Calculated properties

When aqueous [Au(C3H4N2)2]⁺ (linear, singlet, ligand bound by 2 ring N, protonated at ring N ×2; ligand, in any protonation state: imidazole) is calculated with B3LYP-D4/C-PCM with no outer waters, the nitrogen–hydrogen bond length for the most positive hydrogen is 1.019 Å, the zero-point vibrational energy is 387.0 kJ mol⁻¹ and the coordination number of gold is 2.